Simulation summary

We ran DFT (r2SCAN) on Hf2Ni7(1 1 -1) surface (space group C2/m, monoclinic) (non-spin-polarized) and found that its surface energy γ is 2.5 J/m2.

We ran r2SCAN+rVV10 on Na4SeS(2 0 1) surface (space group P4/mmm, tetragonal) and found that its surface energy γ is 0.4 J/m2.

We ran DFT (r2SCAN) on ZrPt2In7(0 0 1) surface (space group I4/mmm, tetragonal) and found that its surface energy γ is 0.9 J/m2.

When Ag7CdCr8Hf8S32(1 1 1) surface (space group Fmm2, orthorhombic) is calculated with DFT (r2SCAN), the surface energy γ is 0.7 J/m2.